First-principles data

Pd₂TmSi₂(001) surface (I4/mmm), terminated by a half-occupied layer of Tm over Si by r2SCAN -> surface energy γ 1.90 J/m^2
Sc₄GeAs₂Se(111) surface (P2/m), terminated by Sc₄GeAs₂Se over Sc₄GeAs₂Se by r2SCAN -> surface energy γ 0.74 J/m^2
perovskite ScGdO₃(001) surface, terminated by 2 O over O by r2SCAN -> sphere-integrated magnetisation of the outermost gadolinium atoms 6.82 μ_B
luzonite-type AlGa₃As₄, gallium-site magnesium (Mg_Ga), optimal growth conditions for forming the defect by r2SCAN with HSE06 band edges -> defect formation energy at mid-gap 0.33 eV
Cu2InBSe4 (I-4), (110) surface, ending in Se over CuIn, from the bulk band edges by HSE06 -> electron affinity 3.89 eV
Ga₃Nd₅(110) surface (I4/mcm), terminated by a half-occupied layer of Ga over 2 Nd and, on the other side, terminated by a half-occupied layer of Ga over Nd₄Ga₂ by r2SCAN -> mean specific surface energy 1.09 J/m^2, average isotropic surface stress (positive = tensile) 0.7 N/m
rock-salt BiSc(110) surface, terminated by a half-occupied layer of BiSc over BiSc by r2SCAN+rVV10 -> surface energy γ 0.98 J/m^2
Na₃SbO₄(101̄) surface (P2/c), terminated by O over O and Na₃Sb by r2SCAN -> O surface-atom displacement along the outward normal, referenced to the slab center 0.12 angstrom
spinel Sn3N4 (Fd-3m), interstitial H by HSE06 -> trap level E_t − E_v (1+/0) 1.64 eV, trap depth E_c − E_t (1+/0) 0.00 eV
WCa₃O₆ (R3̄), tungsten-site nickel (Ni_W), Wyckoff position 3a (0, 0, 0) by r2SCAN with HSE06 band edges -> trap level E_t − E_v (3−/4−) 4.74 eV, trap depth E_c − E_t (3−/4−) 0.14 eV
ilmenite-type CuVO3 (R-3), C on O's site, in the growth that favours it most by r2SCAN with HSE06 band edges -> defect formation energy at mid-gap 5.26 eV
Ba2OTe (P4/nmm), Ba vacancy, site 2a at 0.75 0.25 0, in the growth that favours it most by r2SCAN+rVV10 with HSE06 band edges (remark: further charges may be stable) -> charge-state -2 formation energy (E_F at the VB maximum) 3.98 eV